amorphous InGaZnO4 of low density (5.24 g/cm³), O atom (bonded to 2 In and 2 Zn; 3.51 Å from the defect) at interstitial H (charge -1; as a hydroxyl; nearest metals In at 2.6 Å, Zn at 2.6 Å, Ga at 3.0 Å, Ga at 3.0 Å and Ga at 3.1 Å) by HSE06 on r²SCAN geometries (remark: such values missed their lab check; a learned potential made the glass; metals trap two of the electrons, and in HSE06 such forms are almost never as stable as charge +1) -> C_Q (e²qQ/h) of ¹⁷O -1.89 MHz